First-principles data

crystal  functional  height h of Mg above the top atoms of the bare surface [Å]  deviation of the magnesium atom from the regular lattice position [Å]  nearest-neighbor Mg–Ru distance [Å]  Bader charge of the magnesium atom [e]  largest atomic displacement in the host lattice [Å]
Mg in place of one Ru atom 0.3 Å below the Ru(10-11) surface  rev-vdW-DF2  0.32  0.63  2.65  1.39  0.12